First-principles data

LAK + Boltzmann transport with a constant mean free path run on orthorhombic ZrIrSi (No. 62), structure optimized with r2SCAN, axes chosen so that c > a > b (remark: the same calculation in r2SCAN missed its lab check; the mean Hall coefficient's sign depends on the scattering that is assumed) finished: ordinary weak-field Hall coefficient at 295 K (negative if electron-like) (field along a) = -0.964 ×10⁻¹⁰ m³/C, ordinary weak-field Hall coefficient at 295 K (negative if electron-like) (field along b) = 1.60 ×10⁻¹⁰ m³/C, ordinary weak-field Hall coefficient at 295 K (negative if electron-like) (field along c) = -0.561 ×10⁻¹⁰ m³/C, ordinary weak-field Hall coefficient at 295 K (negative if electron-like) (averaged over directions) = 0.024 ×10⁻¹⁰ m³/C